DFT results

Compound; Symmetry; System; Functional; Remark; Result
AuCuInSn3; P3m1; -; PBEsol; -; DOS near E_F (about ±0.4 eV) 0.381 states/eV per atom
Ca5AuZn4; P4/mmm, no. 123; -; HSE12s; -; DOS near E_F (about ±0.4 eV) 0.578 states/eV per atom
Ti3Mo13; Amm2, no. 38; vanadium incorporated on the Mo sublattice (site 6 of 7), 1 in 26; vdW-DF3-opt2; -; DOS near E_F (about ±0.4 eV) 0.662 states/eV per atom
ZrWN; P4/nmm, no. 129; -; r2SCAN+SOC; -; DOS near E_F (about ±0.4 eV) 0.856 states/eV per atom
VZn7; Fm-3m, no. 225; -; LDA; -; DOS near E_F (about ±0.4 eV) 0.473 states/eV per atom
NbWS4; P1, no. 1; -; SG4; -; DOS near E_F (about ±0.4 eV) 0.458 states/eV per atom
Rh7In; Fm-3m, no. 225; Ag incorporated on the In sublattice, 1 in 4; PBEsol; -; DOS near E_F (about ±0.4 eV) 1.160 states/eV per atom
MoP2; Cmc21, no. 36; Cd incorporated on the Mo sublattice, 1 in 12; AM05; -; DOS near E_F (about ±0.4 eV) 0.256 states/eV per atom
NbVB2; Pm; -; revTPSS; -; DOS near E_F (about ±0.4 eV) 0.299 states/eV per atom
SrHf14Si9; C2/m, no. 12; middle pair; SCAN+rVV10; -; DOS near E_F (about ±0.4 eV) 0.515 states/eV per atom
MgZr3Ti2; P4/mmm; neutral Zr-on-Mg antisite, 24-atom cell; HISS; -; DOS near E_F (about ±0.4 eV) 0.832 states/eV per atom
BaSrPdAl; R3m, no. 160; Ni incorporated on the Al sublattice, 1 in 7; HSE06; -; DOS near E_F (about ±0.4 eV) 0.719 states/eV per atom
Mg3Cu8Zn; Cm; neutral Zn-on-Cu antisite (site 2 of 6), 36-atom cell; HISS; -; DOS near E_F (about ±0.4 eV) 0.287 states/eV per atom
D022 TaAl3; I4/mmm, no. 139; Zr incorporated on the Ta sublattice, 11.1% Zr; r2SCAN; -; DOS near E_F (about ±0.4 eV) 0.185 states/eV per atom
VRu2Si; P4/mmm, no. 123; -; r2SCAN; doubtful; "DOS near E_F (about ±0.4 eV) 0.627 states/eV per atom; spin polarisation near the Fermi level 83.05 %"
Hf3NbMo2N6; R3; -; TPSS; -; DOS near E_F (about ±0.4 eV) 0.279 states/eV per atom